Relaxed structures from a DFT study of these cases:
- bis(ethylcyclopentadienyl)ruthenium adsorbed on a full inhibitor layer of (dimethylamino)dimethyl(octyl)silane (bound by SiMe2(nOct)(NMe2) → SiC12H28N* + ½ H2; 1.3 per nm²) on bare Cu(111)
- the reaction Ru(EtCp)2 → C14H17Ru* + H* (by C-H scission; Ru(EtCp)2 = bis(ethylcyclopentadienyl)ruthenium) at a full inhibitor layer of (dimethylamino)dimethyl(octyl)silane (bound by SiMe2(nOct)(NMe2) → SiC12H28N* + ½ H2; 1.3 per nm²) on bare Cu(111)
- the reaction Ru(EtCp)2 → Ru(EtCp)* + EtCp* (Ru(EtCp)2 = bis(ethylcyclopentadienyl)ruthenium) at a full inhibitor layer of (dimethylamino)dimethyl(octyl)silane (bound by SiMe2(nOct)(NMe2) → SiC12H28N* + ½ H2; 1.3 per nm²) on bare Cu(111)
- bis(ethylcyclopentadienyl)ruthenium adsorbed on a full inhibitor layer of (dimethylamino)dimethyl(octyl)silane (bound by SiMe2(nOct)(NMe2) → SiC12H28N* + ½ H2; 1.3 per nm²), less one molecule per cell, on bare Cu(111)
- the reaction Ru(EtCp)2 → C14H17Ru* + H* (by C-H scission; Ru(EtCp)2 = bis(ethylcyclopentadienyl)ruthenium) at a full inhibitor layer of (dimethylamino)dimethyl(octyl)silane (bound by SiMe2(nOct)(NMe2) → SiC12H28N* + ½ H2; 1.3 per nm²), less one molecule per cell, on bare Cu(111)

They can include metastable forms and reference structures, such as a clean host or a free molecule. Learned potentials proposed many of the starting structures, and made any amorphous part.

A slab (C38Cu108H74N2RuSi2), relaxed in r2SCAN+rVV10 with the first 54 atoms held:
225
Lattice="13.0813 0 0 -6.5407 11.3288 0 0 0 30" pbc="T T F"
Cu 2.907 0 6
Cu 7.267 0 6
Cu 11.628 0 6
Cu 0.727 1.259 6
Cu 5.087 1.259 6
Cu 9.448 1.259 6
Cu -1.454 2.518 6
Cu 2.907 2.518 6
Cu 7.267 2.518 6
Cu 0.727 3.776 6
Cu 5.087 3.776 6
Cu 9.448 3.776 6
Cu -1.454 5.035 6
Cu 2.907 5.035 6
Cu 7.267 5.035 6
Cu -3.634 6.294 6
Cu 0.727 6.294 6
Cu 5.087 6.294 6
Cu -1.454 7.553 6
Cu 2.907 7.553 6
Cu 7.267 7.553 6
Cu -3.634 8.811 6
Cu 0.727 8.811 6
Cu 5.087 8.811 6
Cu -5.814 10.07 6
Cu -1.453 10.07 6
Cu 2.907 10.07 6
Cu 1.454 0 8.056
Cu 5.814 0 8.056
Cu 10.174 0 8.056
Cu -0.727 1.259 8.056
Cu 3.634 1.259 8.056
Cu 7.994 1.259 8.056
Cu 1.454 2.518 8.056
Cu 5.814 2.518 8.056
Cu 10.174 2.518 8.056
Cu -0.727 3.776 8.056
Cu 3.634 3.776 8.056
Cu 7.994 3.776 8.056
Cu -2.907 5.035 8.056
Cu 1.454 5.035 8.056
Cu 5.814 5.035 8.056
Cu -0.727 6.294 8.056
Cu 3.634 6.294 8.056
Cu 7.994 6.294 8.056
Cu -2.907 7.553 8.056
Cu 1.454 7.553 8.056
Cu 5.814 7.553 8.056
Cu -5.087 8.811 8.056
Cu -0.727 8.811 8.056
Cu 3.634 8.811 8.056
Cu -2.907 10.07 8.056
Cu 1.454 10.07 8.056
Cu 5.814 10.07 8.056
Cu 6.547 1.217 10.124
Cu 10.893 1.248 10.07
Cu 2.173 1.262 10.071
Cu 0 2.538 10.115
Cu 4.354 2.505 10.077
Cu 8.711 2.518 10.092
Cu 2.133 3.779 10.145
Cu 6.537 3.767 10.098
Cu 10.892 3.785 10.118
Cu -0.007 5.023 10.116
Cu 4.35 5.019 10.082
Cu 8.709 5.017 10.059
Cu -2.184 6.254 10.119
Cu 2.184 6.284 10.091
Cu 6.544 6.279 10.116
Cu 8.703 7.519 10.094
Cu 0.011 7.556 10.107
Cu 4.375 7.559 10.122
Cu -2.176 8.814 10.095
Cu 2.175 8.806 10.094
Cu 6.531 8.798 10.09
Cu 4.357 10.043 10.129
Cu -4.389 10.059 10.082
Cu -0.03 10.058 10.142
Cu -2.174 11.294 10.121
Cu 2.157 11.312 10.09
Cu 6.535 11.319 10.089
Cu -3.659 8.767 12.04
Cu 2.863 0.007 12.072
Cu 11.605 0.029 12.1
Cu 0.715 1.264 12.102
Cu 5.055 1.257 12.103
Cu 9.436 1.27 12.089
Cu 2.893 2.521 12.094
Cu 7.249 2.484 12.109
Cu 11.599 2.482 12.08
Cu 5.083 3.758 12.124
Cu 2.919 5.028 12.133
Cu 5.082 6.239 12.106
Cu 0.765 6.32 12.103
Cu -1.463 7.521 12.067
Cu 2.94 7.54 12.123
Cu 2.928 10.072 12.118
Cu 7.25 10.079 12.136
Cu 9.43 3.77 12.157
Cu -1.393 5.017 12.25
Cu 7.267 5.005 12.179
Cu 9.442 6.26 12.151
Cu 7.239 7.542 12.15
Cu 0.736 8.806 12.163
Cu 0.715 11.282 12.238
Cu 5.116 8.812 12.279
Cu -1.546 10.033 12.31
Cu 0.715 3.785 12.41
H 8.733 5.031 13.114
C 6.51 8.903 13.884
C -0.31 4.501 14.024
C 1.057 10.216 13.982
H 1.163 9.12 14.132
H 7.231 9.736 14.066
H 2.829 2.036 14.203
H 7.091 8.002 14.17
H 5.281 1.588 14.388
H -2.447 7.775 14.405
H 2.006 10.612 14.361
H 11.303 2.848 14.487
H 5.259 6.517 14.532
N -1.752 9.774 14.512
H 11.99 0.201 14.584
H 7.637 2.127 14.555
H -3.198 11.305 14.589
H 0.966 6.229 14.69
H -0.707 7.929 14.677
H -3.842 9.658 14.687
C -1.199 3.693 14.844
H 3.786 11.118 14.81
H 3.609 6.041 14.933
C -1.678 8.361 14.926
C 0.237 5.473 14.96
C -3.025 10.314 15.002
Si -0.331 10.691 15.11
C 2.472 2.217 15.211
C 4.446 6.678 15.249
C 5.822 1.183 15.258
N 4.036 8.073 15.267
Si 5.344 9.229 15.309
C 4.768 11.021 15.288
H 6.098 3.931 15.409
H 8.352 4.697 15.366
H 0.938 0.611 15.489
C 7.081 2.02 15.5
Ru 0.79 3.518 15.724
H 3.719 3.95 15.848
C 1.476 1.457 15.893
H 2.076 7.627 15.853
H -1.848 8.257 16.005
H 5.136 1.295 16.109
C 2.948 3.234 16.084
C 6.786 3.396 16.079
H 2.568 9.302 16.12
H -3.049 10.382 16.1
H 7.767 1.504 16.186
C -1.23 4.192 16.174
H 4.789 6.325 16.235
C 2.911 8.27 16.157
C 8.034 4.242 16.311
C -0.337 5.306 16.264
H 11.282 1.527 16.421
C 11.314 0.451 16.62
H 8.863 3.592 16.624
H 8.778 7.067 16.557
H 6.708 7.947 16.93
C 6.341 8.974 16.885
H 7.215 9.632 16.926
C -0.059 10.134 16.889
H 9.221 0.202 16.973
H 6.249 3.262 17.029
H -1.818 3.793 16.987
H 0.354 9.128 16.976
H 12.256 0.275 17.147
C 1.345 2.013 17.201
H 6.846 5.794 17.214
H 3.142 8.024 17.21
C 2.267 3.103 17.333
H -3.194 5.927 17.271
H -0.574 7.123 17.338
C 7.821 5.316 17.372
C 8.903 6.389 17.412
H -1.003 10.16 17.445
H 0.626 10.817 17.395
C 10.158 0.086 17.534
C -0.109 6.141 17.488
H 0.961 6.335 17.601
H 3.017 5.735 17.68
H 5.75 9.154 17.789
H 3.678 10.356 17.801
H -3.508 9.079 17.926
H 0.682 1.667 17.981
H 4.447 4.783 18.057
H 7.752 4.831 18.355
C 3.452 5.059 18.415
H 10.213 1.986 18.539
H -2.212 8.056 18.55
C 2.575 3.831 18.604
C 8.886 7.184 18.714
C -3.245 8.373 18.718
C 10.082 0.929 18.803
H -1.759 5.517 18.761
C -0.668 5.522 18.766
H 7.948 1.132 18.902
H -0.339 4.487 18.875
H 7.866 7.535 18.905
H 1.646 4.106 19.109
H 1.946 10.006 19.073
H 3.079 3.127 19.277
H 3.574 5.603 19.353
H 10.919 0.672 19.464
C 8.757 0.763 19.547
H 9.133 6.509 19.542
H -0.344 6.081 19.645
H -3.273 8.912 19.667
H 0.141 8.505 19.851
C 1.906 10.656 19.953
H -0.217 10.966 19.958
H 8.749 1.403 20.436
H 2.683 10.29 20.636
C 0.535 10.493 20.599
C 0.168 9.03 20.81
H -0.811 8.917 21.278
H 0.904 8.525 21.442
H 0.508 11.032 21.552

A slab (C24Cu108H56N2Si2), relaxed in r2SCAN+rVV10 with the first 54 atoms held:
192
Lattice="13.0813 0 0 -6.5407 11.3288 0 0 0 27.5" pbc="T T F"
Cu 2.907 0 6
Cu 7.267 0 6
Cu 11.628 0 6
Cu 0.727 1.259 6
Cu 5.087 1.259 6
Cu 9.448 1.259 6
Cu -1.454 2.518 6
Cu 2.907 2.518 6
Cu 7.267 2.518 6
Cu 0.727 3.776 6
Cu 5.087 3.776 6
Cu 9.448 3.776 6
Cu -1.454 5.035 6
Cu 2.907 5.035 6
Cu 7.267 5.035 6
Cu -3.634 6.294 6
Cu 0.727 6.294 6
Cu 5.087 6.294 6
Cu -1.454 7.553 6
Cu 2.907 7.553 6
Cu 7.267 7.553 6
Cu -3.634 8.811 6
Cu 0.727 8.811 6
Cu 5.087 8.811 6
Cu -5.814 10.07 6
Cu -1.453 10.07 6
Cu 2.907 10.07 6
Cu 1.454 0 8.055
Cu 5.814 0 8.055
Cu 10.174 0 8.055
Cu -0.727 1.259 8.055
Cu 3.634 1.259 8.055
Cu 7.994 1.259 8.055
Cu 1.454 2.518 8.055
Cu 5.814 2.518 8.055
Cu 10.174 2.518 8.055
Cu -0.727 3.776 8.055
Cu 3.634 3.776 8.055
Cu 7.994 3.776 8.055
Cu -2.907 5.035 8.055
Cu 1.454 5.035 8.055
Cu 5.814 5.035 8.055
Cu -0.727 6.294 8.055
Cu 3.634 6.294 8.055
Cu 7.994 6.294 8.055
Cu -2.907 7.553 8.055
Cu 1.454 7.553 8.055
Cu 5.814 7.553 8.055
Cu -5.087 8.811 8.055
Cu -0.727 8.811 8.055
Cu 3.634 8.811 8.055
Cu -2.907 10.07 8.055
Cu 1.454 10.07 8.055
Cu 5.814 10.07 8.055
Cu 6.547 1.22 10.132
Cu 10.894 1.249 10.084
Cu 2.173 1.259 10.08
Cu -0.012 2.515 10.091
Cu 4.35 2.502 10.088
Cu 8.709 2.508 10.09
Cu 2.166 3.77 10.097
Cu 6.525 3.759 10.087
Cu 10.891 3.768 10.096
Cu -0.009 5.029 10.094
Cu 4.347 5.022 10.089
Cu 8.709 5.013 10.091
Cu -2.19 6.28 10.079
Cu 2.179 6.286 10.094
Cu 6.533 6.285 10.105
Cu 8.697 7.53 10.089
Cu 0.011 7.559 10.116
Cu 4.369 7.559 10.129
Cu -2.169 8.816 10.11
Cu 2.173 8.805 10.099
Cu 6.529 8.796 10.097
Cu 4.359 10.043 10.139
Cu -4.384 10.059 10.088
Cu -0.027 10.059 10.148
Cu -2.174 11.295 10.127
Cu 2.162 11.315 10.098
Cu 6.538 11.316 10.098
Cu -3.653 8.766 12.049
Cu 2.858 0.016 12.087
Cu 11.607 0.036 12.111
Cu 0.712 1.272 12.122
Cu 5.061 1.262 12.111
Cu 9.445 1.276 12.102
Cu 2.89 2.515 12.133
Cu 7.263 2.508 12.117
Cu 11.621 2.525 12.136
Cu 0.715 3.772 12.142
Cu 5.074 3.755 12.13
Cu 9.443 3.767 12.143
Cu -1.461 5.017 12.136
Cu 2.891 5.014 12.139
Cu 7.261 5 12.131
Cu 5.07 6.233 12.116
Cu 0.731 6.276 12.134
Cu 9.436 6.26 12.118
Cu -1.46 7.501 12.09
Cu 2.924 7.526 12.128
Cu 2.927 10.063 12.127
Cu 7.251 10.066 12.138
Cu 7.248 7.511 12.163
Cu 0.73 8.794 12.169
Cu 0.719 11.289 12.236
Cu 5.121 8.793 12.293
Cu -1.552 10.047 12.329
C 6.567 8.838 13.87
C 1.073 10.227 13.97
H 7.152 7.934 14.148
H 1.131 9.129 14.133
H 7.292 9.668 14.052
H 5.336 1.658 14.425
H 2.036 10.586 14.351
H 12.105 0.083 14.481
H 7.707 2.17 14.486
H -2.577 7.948 14.478
N -1.756 9.898 14.538
H -0.82 7.99 14.65
H 3.43 0.198 14.671
H 5.427 6.436 14.744
H -3.851 9.918 14.7
H 3.891 11.04 14.736
H 3.738 5.972 14.944
C -1.747 8.481 14.957
C -2.997 10.507 15.045
Si -0.286 10.751 15.119
H 8.353 4.876 15.221
C 4.873 10.965 15.218
C 5.912 1.253 15.272
N 4.138 8.004 15.328
Si 5.432 9.171 15.325
H 6.176 3.974 15.397
C 4.534 6.604 15.357
C 7.187 2.079 15.454
H 2.118 7.613 15.719
C 6.92 3.465 16.024
H -1.857 8.385 16.043
H 7.897 1.566 16.117
C 2.943 8.216 16.12
H 2.643 9.262 16.091
H -3.022 10.523 16.144
H 5.268 1.378 16.154
H 11.329 1.556 16.19
C 8.174 4.33 16.158
H 9.054 3.689 16.299
H 4.75 6.253 16.38
C 11.428 0.503 16.481
H -3.995 7.036 16.558
H 9.356 0.207 16.895
H 6.893 7.954 16.915
C 6.492 8.968 16.867
H 0.344 9.124 16.94
H 7.344 9.655 16.864
C 0.02 10.164 16.88
H 12.395 0.417 16.99
H 6.455 3.342 17.011
H 3.077 7.927 17.177
C 8.076 5.3 17.33
H -2.919 5.84 17.253
H 7.107 5.815 17.294
H 0.791 10.778 17.349
C 10.305 0.154 17.445
C 9.192 6.334 17.396
H -0.885 10.27 17.486
H 5.929 9.145 17.788
H 3.865 10.441 17.766
H -3.091 8.985 18.001
H 10.325 2.108 18.335
H 8.065 4.719 18.261
H -1.849 7.854 18.543
C 10.221 1.067 18.663
C -3.879 7.101 18.714
H 8.082 1.229 18.78
C -2.856 8.226 18.752
H 8.203 7.511 18.9
H 2.093 10.131 19.114
H 11.07 0.868 19.328
C 8.91 0.92 19.434
H -3.684 6.397 19.53
H -2.83 8.721 19.725
C 2.092 10.841 19.948
H -0.035 11.111 20.025
H 0.367 8.651 20.204
H 8.9 1.616 20.28
H 2.904 10.527 20.615
C 0.759 10.727 20.677
C 0.434 9.296 21.084
H 7.309 0.046 21.56
H -0.517 9.232 21.616
H 1.21 8.887 21.735

A slab (C38Cu108H74N2RuSi2), relaxed in r2SCAN+rVV10 with the first 54 atoms held:
225
Lattice="13.0813 0 0 -6.5407 11.3288 0 0 0 30" pbc="T T F"
Cu 2.907 0 6
Cu 7.267 0 6
Cu 11.628 0 6
Cu 0.727 1.259 6
Cu 5.087 1.259 6
Cu 9.448 1.259 6
Cu -1.454 2.518 6
Cu 2.907 2.518 6
Cu 7.267 2.518 6
Cu 0.727 3.776 6
Cu 5.087 3.776 6
Cu 9.448 3.776 6
Cu -1.454 5.035 6
Cu 2.907 5.035 6
Cu 7.267 5.035 6
Cu -3.634 6.294 6
Cu 0.727 6.294 6
Cu 5.087 6.294 6
Cu -1.454 7.553 6
Cu 2.907 7.553 6
Cu 7.267 7.553 6
Cu -3.634 8.811 6
Cu 0.727 8.811 6
Cu 5.087 8.811 6
Cu -5.814 10.07 6
Cu -1.453 10.07 6
Cu 2.907 10.07 6
Cu 1.454 0 8.056
Cu 5.814 0 8.056
Cu 10.174 0 8.056
Cu -0.727 1.259 8.056
Cu 3.634 1.259 8.056
Cu 7.994 1.259 8.056
Cu 1.454 2.518 8.056
Cu 5.814 2.518 8.056
Cu 10.174 2.518 8.056
Cu -0.727 3.776 8.056
Cu 3.634 3.776 8.056
Cu 7.994 3.776 8.056
Cu -2.907 5.035 8.056
Cu 1.454 5.035 8.056
Cu 5.814 5.035 8.056
Cu -0.727 6.294 8.056
Cu 3.634 6.294 8.056
Cu 7.994 6.294 8.056
Cu -2.907 7.553 8.056
Cu 1.454 7.553 8.056
Cu 5.814 7.553 8.056
Cu -5.087 8.811 8.056
Cu -0.727 8.811 8.056
Cu 3.634 8.811 8.056
Cu -2.907 10.07 8.056
Cu 1.454 10.07 8.056
Cu 5.814 10.07 8.056
Cu 8.732 0.014 10.127
Cu 2.179 1.248 10.071
Cu 6.518 1.24 10.117
Cu 10.895 1.245 10.104
Cu -0.015 2.5 10.095
Cu 4.375 2.501 10.14
Cu 8.734 2.487 10.116
Cu 2.183 3.789 10.119
Cu 6.536 3.768 10.083
Cu 10.898 3.757 10.096
Cu -0.012 5.025 10.08
Cu 4.332 5.025 10.126
Cu 8.696 5.024 10.106
Cu -2.191 6.282 10.082
Cu 2.179 6.268 10.121
Cu 6.524 6.28 10.096
Cu -0.011 7.546 10.08
Cu 4.368 7.51 10.116
Cu 8.716 7.537 10.085
Cu -2.186 8.811 10.106
Cu 2.172 8.803 10.071
Cu 6.537 8.797 10.082
Cu -4.364 10.058 10.088
Cu -0.017 10.067 10.112
Cu 4.351 10.059 10.082
Cu -2.176 11.324 10.139
Cu 6.523 11.315 10.098
Cu 0.734 1.241 12.103
Cu 2.873 2.505 12.084
Cu 7.292 2.482 12.073
Cu 11.614 2.515 12.145
Cu 0.68 3.761 12.105
Cu 5.081 3.763 12.116
Cu 9.431 3.8 12.11
Cu -1.473 5.027 12.133
Cu 0.672 6.29 12.092
Cu 9.441 6.293 12.135
Cu -1.477 7.529 12.114
Cu 2.897 7.557 12.096
Cu 7.28 7.567 12.106
Cu -3.654 8.795 12.122
Cu 0.725 8.786 12.103
Cu 5.086 8.785 12.099
Cu 2.896 10.023 12.11
Cu 7.258 10.057 12.136
Cu -3.675 11.309 12.111
Cu 0.755 11.304 12.119
Cu 5.086 11.27 12.127
Cu 7.272 5.038 12.156
Cu 5.101 6.262 12.221
Cu -1.472 10.033 12.195
Cu 5.076 1.235 12.28
Cu 9.49 1.249 12.312
Cu 2.839 5.053 12.307
C 5.655 5.039 13.881
C 10.746 1.292 13.969
H 11.708 1.866 13.964
H 5.437 3.957 14.024
H 11.095 0.271 14.209
H 6.677 5.163 14.277
H 6.578 7.808 14.41
H 0.67 8.677 14.429
H 7.814 0.26 14.546
C 4.586 0.713 14.544
H 3.641 1.239 14.534
H 9.059 3.968 14.547
H -1.575 7.708 14.549
H 4.169 8.206 14.547
C 5.86 1.283 14.636
H 6.081 2.338 14.616
H 1.584 3.498 14.574
N 2.822 5.208 14.577
H 0.804 5.801 14.608
H 1.968 7.129 14.701
H 3.304 3.165 14.807
C -1.826 10.633 14.781
H -4.771 9.603 14.932
H -2.651 9.939 14.851
C 6.812 0.241 14.975
C 1.765 6.113 15.036
C -0.495 10.335 15.039
H 7.834 2.866 15.095
C 2.499 3.856 15.061
Si 4.453 5.758 15.09
H 2.713 10.503 15.138
H 5.953 10.042 15.226
C 4.637 7.604 15.337
C 0.038 8.964 15.291
C 8.771 3.334 15.404
C 6.137 7.926 15.413
Si 10.085 2.019 15.548
C -1.043 7.91 15.488
H -1.168 3.603 15.657
H 8.921 6.169 15.829
H -0.622 6.965 15.833
C 6.439 9.33 15.908
H 0.896 0.453 15.992
H 6.656 7.196 16.046
C -5.165 9.688 15.954
H 2.345 3.839 16.149
H 1.672 6.105 16.135
H 4.182 10.392 16.106
C 3.12 10.634 16.139
H 2.602 0.12 16.191
H -2.697 5.317 16.243
H -1.787 8.23 16.218
H 0.716 8.98 16.151
H 4.147 7.871 16.283
C -1.509 2.833 16.36
H -0.683 2.128 16.478
C -4.934 11.102 16.485
C 9.368 5.518 16.593
H -4.61 8.962 16.565
N 9.45 0.678 16.663
C 8.575 4.214 16.652
H 4.74 3.939 16.76
H 7.512 4.447 16.765
C 4.688 5.028 16.807
H 2.633 9.92 16.812
H 5.984 9.471 16.898
Ru 7.248 0.761 17.133
H -1.695 3.318 17.32
H 5.602 5.399 17.276
H 4.406 1.038 17.404
H 3.853 5.293 17.464
H 8.847 3.665 17.566
H -1.952 9.703 17.748
H 11.254 0.555 17.807
H 7.425 6.997 17.771
H -3.104 7.197 17.787
C 9.434 6.255 17.929
C 10.18 0.725 17.954
C 5.311 1.007 17.993
H 2.433 1.835 18.049
H 6.005 3.146 18.049
C -5.05 11.231 18.001
H 0.689 1.895 18.121
H -0.378 9.061 18.186
C 6.167 2.113 18.314
H 10.042 1.689 18.437
H -5.981 10.771 18.359
C 1.559 1.344 18.492
C 8.071 6.564 18.542
C -1.155 9.769 18.492
H -4.236 10.656 18.464
C -0.607 11.154 18.499
H -3.054 5.667 18.642
H 3.258 11.274 18.613
H 7.582 5.636 18.864
C 7.269 1.637 19.101
C 7.144 0.226 19.186
H 6.163 8.335 19.413
H -4.433 8.448 19.382
H 8.056 2.246 19.519
C 8.131 7.539 19.708
H 1.275 10.879 19.696
H -2.045 8.351 19.877
C -1.677 9.377 19.877
C 1.629 1.452 20.008
C 6.757 7.925 20.24
H -2.494 10.031 20.188
H 1.671 2.492 20.337
H 2.518 0.946 20.393
H 0.756 0.989 20.475
H 8.736 7.118 20.521
H 6.228 7.027 20.578
H -0.886 9.456 20.626
H 7.35 9.848 21.039
C 6.835 8.942 21.37
H 5.845 9.231 21.728
H 7.392 8.541 22.22

A slab (C26Cu108H46NRuSi), relaxed in r2SCAN+rVV10 with the first 54 atoms held:
183
Lattice="13.0813 0 0 -6.5407 11.3288 0 0 0 27.5" pbc="T T F"
Cu 2.907 0 6
Cu 7.267 0 6
Cu 11.628 0 6
Cu 0.727 1.259 6
Cu 5.087 1.259 6
Cu 9.448 1.259 6
Cu -1.454 2.518 6
Cu 2.907 2.518 6
Cu 7.267 2.518 6
Cu 0.727 3.776 6
Cu 5.087 3.776 6
Cu 9.448 3.776 6
Cu -1.454 5.035 6
Cu 2.907 5.035 6
Cu 7.267 5.035 6
Cu -3.634 6.294 6
Cu 0.727 6.294 6
Cu 5.087 6.294 6
Cu -1.454 7.553 6
Cu 2.907 7.553 6
Cu 7.267 7.553 6
Cu -3.634 8.811 6
Cu 0.727 8.811 6
Cu 5.087 8.811 6
Cu -5.814 10.07 6
Cu -1.453 10.07 6
Cu 2.907 10.07 6
Cu 1.454 0 8.055
Cu 5.814 0 8.055
Cu 10.174 0 8.055
Cu -0.727 1.259 8.055
Cu 3.634 1.259 8.055
Cu 7.994 1.259 8.055
Cu 1.454 2.518 8.055
Cu 5.814 2.518 8.055
Cu 10.174 2.518 8.055
Cu -0.727 3.776 8.055
Cu 3.634 3.776 8.055
Cu 7.994 3.776 8.055
Cu -2.907 5.035 8.055
Cu 1.454 5.035 8.055
Cu 5.814 5.035 8.055
Cu -0.727 6.294 8.055
Cu 3.634 6.294 8.055
Cu 7.994 6.294 8.055
Cu -2.907 7.553 8.055
Cu 1.454 7.553 8.055
Cu 5.814 7.553 8.055
Cu -5.087 8.811 8.055
Cu -0.727 8.811 8.055
Cu 3.634 8.811 8.055
Cu -2.907 10.07 8.055
Cu 1.454 10.07 8.055
Cu 5.814 10.07 8.055
Cu 6.525 1.236 10.101
Cu 10.897 1.246 10.086
Cu 2.174 1.254 10.072
Cu -0.006 2.504 10.084
Cu 4.374 2.506 10.133
Cu 8.71 2.501 10.093
Cu 2.183 3.79 10.127
Cu 6.531 3.763 10.1
Cu 10.893 3.766 10.091
Cu -0.013 5.027 10.087
Cu 4.333 5.018 10.144
Cu 8.696 5.022 10.118
Cu -2.189 6.286 10.086
Cu 2.183 6.26 10.131
Cu 6.525 6.273 10.099
Cu 4.368 7.504 10.126
Cu 8.715 7.529 10.077
Cu -0.003 7.55 10.094
Cu -2.171 8.82 10.119
Cu 2.167 8.797 10.089
Cu 6.534 8.795 10.084
Cu -4.364 10.058 10.078
Cu -0.013 10.058 10.113
Cu 4.347 10.054 10.081
Cu -2.176 11.314 10.113
Cu 2.157 11.316 10.103
Cu 6.53 11.313 10.089
Cu 0.708 1.244 12.121
Cu 9.469 1.232 12.112
Cu 2.881 2.495 12.089
Cu 7.271 2.453 12.1
Cu 11.612 2.498 12.126
Cu 0.679 3.755 12.103
Cu 9.44 3.754 12.129
Cu -1.477 5.02 12.132
Cu 0.677 6.291 12.112
Cu 9.445 6.282 12.135
Cu -1.47 7.529 12.125
Cu 2.892 7.557 12.104
Cu 7.277 7.562 12.11
Cu -3.657 8.787 12.083
Cu 5.084 8.794 12.095
Cu 2.9 10.052 12.111
Cu 7.26 10.056 12.119
Cu -3.667 11.319 12.074
Cu 5.079 11.305 12.119
Cu 5.078 1.243 12.226
Cu 5.087 3.749 12.16
Cu 7.28 5.024 12.173
Cu 5.109 6.247 12.233
Cu 0.718 8.797 12.16
Cu 0.717 11.293 12.185
Cu 2.842 5.038 12.342
Cu -1.437 10.064 12.25
C 5.701 5.041 13.911
H 7.754 2.182 14.094
H 5.604 3.946 14.105
H -2.825 9.307 14.174
H 6.71 5.274 14.293
H 3.926 8.035 14.334
H 5.483 10.053 14.388
Ru 5.886 0.126 14.505
H 2.916 0.545 14.456
H 0.478 0.808 14.61
H -0.599 3.049 14.606
H 1.796 3.231 14.57
N 2.858 5.059 14.583
H 2.139 11.029 14.569
H 3.552 3.056 14.695
H 0.778 5.398 14.724
H 1.765 6.865 14.758
C -2.372 10.055 14.815
H 6.471 7.924 14.877
H -0.381 8.113 14.865
C 3.729 0.07 14.991
C 7.527 1.596 14.99
C 2.698 3.658 15.02
H 10.023 3.182 15.082
Si 4.449 5.73 15.103
C 1.712 5.83 15.099
C 4.349 7.592 15.25
C 8.176 0.342 15.285
H 11.214 1.011 15.314
H -2.235 4.697 15.452
C 5.588 9.793 15.456
C -0.983 2.929 15.633
C 5.687 8.275 15.566
C 0.238 0.709 15.683
C 10.762 3.647 15.743
C -1.295 9.808 15.729
H -5.377 10.094 15.692
C 12.007 1.44 15.94
C -0.579 8.507 15.87
H 4.661 10.13 15.927
H 3.631 7.823 16.047
C 6.77 10.551 16.042
C 4.474 0.643 16.07
H 2.602 3.588 16.112
H 1.052 1.209 16.224
C 7.37 2.276 16.246
H 1.679 5.812 16.2
H -2.344 7.279 16.158
H -0.241 3.399 16.292
H 0.393 8.674 16.341
H 6.927 3.255 16.365
H 4.351 1.635 16.476
C -1.163 10.984 16.546
H 6.018 7.997 16.574
C 8.389 0.285 16.683
C -1.398 7.487 16.663
H 10.364 3.599 16.76
C 4.792 5.108 16.843
H -0.856 6.543 16.755
H 2.656 9.655 16.76
H 4.882 4.023 16.904
H 11.687 1.295 16.981
H 6.762 10.436 17.134
H 5.733 5.534 17.204
C 7.9 1.487 17.253
H -0.455 11.123 17.344
C 2.498 10.499 17.436
H 4.007 5.423 17.538
H -1.626 7.851 17.668
H 3.497 10.825 17.756
H 7.892 1.722 18.31
H 0.774 9.59 18.424
C 1.739 10.031 18.682
H 2.314 9.278 19.222
H 1.553 10.861 19.364
